Simulation summary

Task: estimate the r2SCAN+U result for Li2MoO4 in #122.
Answer: magnetic moment 0.00 μB/atom

Task: estimate the r2SCAN result for Ba2IrPd in #164.
Answer: magnetic moment 0.00 μB/atom

Q: What does r2SCAN give for Li4SrO in P4/nmm?
A: The magnetic moment is 0.00 μB/atom.

Q: What does r2SCANh give for Ga4O30SiSn5Ti4Zn4 in #38?
A: The magnetic moment is 0.00 μB/atom.

Task: estimate the HSE06 result for As2Ca2CuNi in #187.
Answer: magnetic moment 0.03 μB/atom

Task: estimate the r2SCAN result for AlO6Ta2 in #136.
Answer: magnetic moment 0.00 μB/atom

Q: What does r2SCAN+rVV10 give for BeCd2Se3 in #36?
A: The magnetic moment is 0.00 μB/atom.

Task: estimate the r2SCAN result for HfNO in #164.
Answer: magnetic moment 0.00 μB/atom

Q: What does r2SCAN give for Rh2TiSn in Pmma?
A: The magnetic moment is 0.00 μB/atom.

Q: What does PBE0 give for La3YO6 in Ibca?
A: The magnetic moment is 0.00 μB/atom.

Q: What does r2SCAN+U give for GaO8RhV2 in #12?
A: The magnetic moment is 0.00 μB/atom.

Task: estimate the HSE06+D3 result for TlIn11Si12Se36 in P321.
Answer: magnetic moment 0.00 μB/atom